We ran PET-OMAD-S (machine-learned potential) on SnSi2O6 (space group C2, No. 5) (under +3.6% shear between [001] and [010]) and found that its elastic strain energy is 1.421 meV/atom and its shear stress is 0.853 GPa. We ran PBEsol on Ti2ZrHfSe8 (space group Pmm2, No. 25) (-1% isotropic strain within the (001) plane) and found that its elastic strain energy is 3.105 meV/atom and its half-trace of the in-plane stress tensor (compression negative) is -2.135 GPa. When FeInO3 (space group P6_3/mmc, No. 194) (-2% isotropic strain within the (0001) plane) is calculated with PET-OMat-S (machine-learned potential), the elastic strain energy is 10.59 meV/atom and the half-trace of the in-plane stress tensor (compression negative) is -7.085 GPa. When TiHfPb2O6 (space group I4/m, No. 87) (biaxially strained by +1.6% in the (001) plane, cell otherwise fixed) is calculated with PBEsol (remark: doubtful), the elastic strain energy is 7.295 meV/atom. We ran EAM (force field) on Pt3NiCu8 (space group Pmmm) (+0.75% uniaxial strain along [100]) and found that its elastic strain energy is 0.156 meV/atom and its stress along the uniaxial loading direction (positive for tension) is 0.566 GPa. We ran r2SCAN on D019 Ti3Ga (space group P63/mmc) (-1.5% biaxial strain in the (0001) plane) and found that its elastic strain energy is 6.264 meV/atom and its half-trace of the in-plane stress tensor (compression negative) is -4.240 GPa. When B2 nickel monoaluminide (+1% [110] uniaxial strain) is calculated with EAM (force field), the elastic strain energy is 0.572 meV/atom and the stress along the uniaxial loading direction (positive for tension) is 1.631 GPa. When AlGaNP (space group P3m1, No. 156) (biaxially strained by +1.6% in the (0001) plane, cell otherwise fixed) is calculated with PBE, the elastic strain energy is 5.943 meV/atom and the half-trace of the in-plane stress tensor (compression negative) is 3.669 GPa. When Co6HfGe6 (space group P6/mmm, No. 191) (biaxially strained by +2.4% in the (0001) plane, cell otherwise fixed) is calculated with PET-OMat-S (machine-learned potential), the elastic strain energy is 16.76 meV/atom and the half-trace of the in-plane stress tensor (compression negative) is 7.935 GPa. We ran PET-MAD-S 1.6 (machine-learned potential) on NbTi3O8 (space group C2/m) (+1.2% biaxial strain in the (100) plane) and found that its elastic strain energy is 2.525 meV/atom and its half-trace of the in-plane stress tensor (compression negative) is 3.178 GPa. When NbWO4 (space group Cmmm, No. 65) (+4.5% isotropic strain within the (001) plane) is calculated with PET-MAD-S 1.6 (machine-learned potential), the elastic strain energy is 77.68 meV/atom and the half-trace of the in-plane stress tensor (compression negative) is 23.28 GPa. When InLiBr2I2 (space group P2/m, No. 10) (biaxially strained by +2% in the (100) plane, cell otherwise fixed) is calculated with PBE+D3(BJ), the elastic strain energy is 3.315 meV/atom and the half-trace of the in-plane stress tensor (compression negative) is 0.906 GPa. We ran Tersoff (force field) on Ge3Si (space group P-6m2, No. 187) (+2% [0001] uniaxial strain) and found that its elastic strain energy is 4.283 meV/atom and its stress along the uniaxial loading direction (positive for tension) is 3.092 GPa. When sphalerite (zinc sulfide) (under uniaxial strain of +1.5% in the [111] direction, other dimensions fixed) is calculated with PBE+D3(BJ), the elastic strain energy is 1.912 meV/atom and the stress along the uniaxial loading direction (positive for tension) is 1.985 GPa. When Cd2SeTe (space group R3m) (+3% biaxial strain in the (0001) plane, other dimensions held) is calculated with PBE, the elastic strain energy is 14.37 meV/atom and the half-trace of the in-plane stress tensor (compression negative) is 2.373 GPa. When NbTaAsP (space group Imm2, No. 44) (biaxially strained by -3.6% in the (010) plane, cell otherwise fixed) is calculated with SevenNet-0 (machine-learned potential), the elastic strain energy is 48.77 meV/atom and the half-trace of the in-plane stress tensor (compression negative) is -13.56 GPa. We ran WC on stannous fluoride (SnF2) (space group P4_12_12, No. 92) (+1.6% [100] uniaxial strain) (remark: doubtful: it includes the strain energy of another functional's geometry) and found that its elastic strain energy is 2.279 meV/atom. When an atomically thin sheet of indium monosulfide (InS) (both in-plane lattice constants changed by -1.5%) is calculated with PET-OMat-S (machine-learned potential), the elastic strain energy is 3.558 meV/atom and the mean in-plane stress (σxx + σyy)/2 (negative in compression) is -1.169 N/m. We ran PBE on Pb6OTe5 (space group C2/m, No. 12) (-2.4% isotropic strain within the (001) plane) and found that its elastic strain energy is 5.718 meV/atom and its half-trace of the in-plane stress tensor (compression negative) is -1.241 GPa. When zinc-blende gallium nitride (+2.4% isotropic strain within the (001) plane) is calculated with LDA, the elastic strain energy is 9.900 meV/atom and the half-trace of the in-plane stress tensor (compression negative) is 5.735 GPa. We ran SevenNet-l3i5 (machine-learned potential) on MgMnCo2Ag2 (space group P21/m) (-2.25% uniaxial strain along [001]) and found that its elastic strain energy is 2.765 meV/atom and its stress along the uniaxial loading direction (positive for tension) is -2.707 GPa. We ran PW91 on SiGe (space group Pmma, No. 51) (biaxially strained by +2.4% in the (100) plane, cell otherwise fixed) and found that its elastic strain energy is 14.16 meV/atom and its half-trace of the in-plane stress tensor (compression negative) is 4.058 GPa. When NiFe (space group R-3m) (+1.5% biaxial strain in the (0001) plane, other dimensions held) is calculated with PBE (remark: doubtful), the elastic strain energy is 6.063 meV/atom. When W2MoO9 (space group Cmmm) (+1% biaxial strain in the (001) plane) is calculated with MACE-MPA-0 (machine-learned potential), the elastic strain energy is 3.917 meV/atom and the half-trace of the in-plane stress tensor (compression negative) is 3.938 GPa.